{"formula": "initially clean Mo(211) after adsorption of 8.3 N atoms per nm²", "case": "simulation cell with a 0.97 nm² cross-section parallel to the surface", "xc": "r2SCAN+rVV10", "remark": "a rebuilt layer, which a real surface needn't reach; r2SCAN+rVV10's magnetism here may be an artefact", "mean QTAIM (Bader) atomic charge of added N bonded to 3 Mo [e]": -1.25, "d_N-Mo (avg.), added N bound to 3 Mo [Å]": 1.977}
{"formula": "Ge(111):H (1 ML H on the top Ge atoms) after adsorption of 21.7 O per nm²", "case": "simulation cell with a 1.25 nm² cross-section parallel to the surface", "xc": "r2SCAN+rVV10", "remark": "a rebuilt layer, which a real surface needn't reach", "mean net Bader charge of added O with 1 Ge and 1 H neighbors [e]": -1.24, "mean d(O–Ge) for added O coordinated to 1 Ge and 1 H [Å]": 1.744, "avg. O–H bond length, added O coordinated by 1 Ge and 1 H atoms [Å]": 0.981}
{"formula": "initially bare α-MoO3(010), after adsorbing 7.0 HF per nm²", "case": "1.29 nm² cell", "xc": "r2SCAN+rVV10", "remark": "a rebuilt layer, which a real surface needn't reach; the slab may be too thin", "mean QTAIM (Bader) atomic charge of added F bonded to 1 Mo [e]": -0.62, "d_F-Mo (avg.), added F bound to 1 Mo [Å]": 1.873}
{"formula": "fluorinated h-La2O3(0001) with F, rearranged, in which 0.8 O/nm² have each become 2 F", "case": "simulation cell with a 1.20 nm² cross-section parallel to the surface", "xc": "r2SCAN+rVV10", "average net charge from Bader analysis per added F atom coordinated by 4 La and located over 0.6 Å lower than at least one of them [e]": -0.81, "average F-La bond length for added F bonded to 4 La (at least one of them more than 0.6 Å above the F) [Å]": 2.560}
{"formula": "F-substituted rutile SnO2(110) (initially bare, 2.3 O/nm² replaced, 2 F per O)", "case": "simulation cell with a 1.29 nm² cross-section parallel to the surface", "xc": "r2SCAN+rVV10", "remark": "sensitive to the slab's thickness", "mean QTAIM (Bader) atomic charge of added F bonded to 2 Sn [e]": -0.74, "d_F-Sn (avg.), added F bound to 2 Sn [Å]": 2.089}
{"formula": "(10-10) surface of GaN, capped with one OH per top-layer Ga and one H per top-layer N, after uptake of 6.1 HCl per nm²", "case": "simulation cell with a 0.99 nm² cross-section parallel to the surface", "xc": "r2SCAN+rVV10", "remark": "a rebuilt layer, which a real surface needn't reach", "mean QTAIM (Bader) atomic charge of added H bonded to 1 N [e]": 0.42, "d_H-N (avg.), added H bound to 1 N [Å]": 1.025}
{"formula": "initially bare α-Al2O3(1-102), after adsorbing 8.2 HF per nm²", "case": "1.22 nm² cell", "xc": "r2SCAN+rVV10", "mean QTAIM (Bader) atomic charge of added F bonded to 1 Al [e]": -0.87, "d_F-Al (avg.), added F bound to 1 Al [Å]": 1.680}
{"formula": "initially bare tetragonal SrTiO3(001), SrO-ended, after replacing 0.8 O per nm² by S", "case": "simulation cell with a 1.21 nm² cross-section parallel to the surface", "xc": "r2SCAN+rVV10", "mean net Bader charge of added S with 4 Sr and 1 Ti neighbors [e]": -1.49, "avg. S–Ti bond length, added S coordinated by 4 Sr and 1 Ti atoms [Å]": 2.856, "mean d(S–Sr) for added S coordinated to 4 Sr and 1 Ti [Å]": 2.970}
{"formula": "GeO2(110) (rutile, initially clean) + 5.6 HF(ads) per nm²", "case": "simulation cell with a 1.07 nm² cross-section parallel to the surface", "xc": "r2SCAN+rVV10", "remark": "sensitive to the slab's thickness", "mean QTAIM (Bader) atomic charge of added H bonded to 1 O [e]": 0.66, "d_H-O (avg.), added H bound to 1 O [Å]": 0.991}
{"formula": "initially bare monoclinic WO3 (001) surface at a HBr coverage of 0.9 nm⁻²", "case": "simulation cell with a 1.08 nm² cross-section parallel to the surface", "xc": "r2SCAN+rVV10", "mean QTAIM (Bader) atomic charge of added H bonded to 1 O [e]": 0.60, "d_H-O (avg.), added H bound to 1 O [Å]": 1.026}
{"formula": "(10-10) surface of AlN, capped with one NH2 per top-layer Al and one H per top-layer N, in which 1.1 NH2 per nm² have been replaced by Br", "case": "simulation cell with a 0.93 nm² cross-section parallel to the surface", "xc": "r2SCAN+rVV10", "mean QTAIM (Bader) atomic charge of added Br bonded to 1 Al [e]": -0.80, "d_Br-Al (avg.), added Br bound to 1 Al [Å]": 2.353}
{"formula": "4H-SiC(11-20) dosed from the pristine state to 3.7 adsorbed HF per nm²", "case": "simulation cell with a 1.07 nm² cross-section parallel to the surface", "xc": "r2SCAN+rVV10", "mean QTAIM (Bader) atomic charge of added H bonded to 1 C [e]": 0.08, "d_H-C (avg.), added H bound to 1 C [Å]": 1.096}